trigonal Na2 Sb2 Th1 (P-3m1) by PBEsol+D4+SOC -> lowest zone-center optical phonon frequency (negative if imaginary) 94.58 cm⁻¹
orthorhombic Al1 Zn4 (Cmmm) by PBEsol -> lowest zone-center optical phonon frequency (negative if imaginary) -65.21 cm⁻¹
monoclinic S2 Sn1 Zn1 (C2/m) by r2SCAN -> lowest zone-center optical phonon frequency (negative if imaginary) -143.6 cm⁻¹
orthorhombic B1 Ca2 Co2 Si1 (Immm), under biaxial strain of -3% in the (100) plane by HSE06 -> lowest zone-center optical phonon frequency (negative if imaginary) 108.7 cm⁻¹
monoclinic Al1 P1 S2 Se2 (C2) by PET-OMAD-S+D3(BJ) (machine-learned potential) (remark: doubtful: it relaxed to a cell whose proportions differ from the given one's by over 8%) -> lowest zone-center optical phonon frequency (negative if imaginary) 64.71 cm⁻¹, κl,avg (300 K) 2.790 W m⁻¹ K⁻¹, mean phonon thermal conductivity κph at 300 K, excluding phonon-isotope scattering 2.838 W m⁻¹ K⁻¹
rhombohedral ordered PbSe0.5Te0.5 (R-3m) by PET-OMat-S (machine-learned potential) -> lowest zone-center optical phonon frequency (negative if imaginary) 11.65 cm⁻¹
monoclinic Mo1 Nb1 Si4 (C2/m), P = 4.5 GPa by SevenNet-l3i5 (machine-learned potential) -> lowest zone-center optical phonon frequency (negative if imaginary) 165.5 cm⁻¹
PdGaO2 (P63/mmc) by SevenNet-l3i5 (machine-learned potential) -> lowest zone-center optical phonon frequency (negative if imaginary) 52.55 cm⁻¹